We ran DD-PBE0 on HSE06 geometries on Sc on Hf's site next to interstitial Cu in monoclinic HfO2 [P21/c] (charge -1, spin 1/2, about C1 symmetry, nucleus: Cu with 3 O at 1.94 to 2.27 Å, 1 Sc at 2.58 Å and 3 Hf at 2.58 to 2.75 Å, part of the defect and with the most spin) (remark: not checked against measurements; this charge is never the stable one) and found that its e²Qq/h for ⁶³Cu is -46.2 MHz.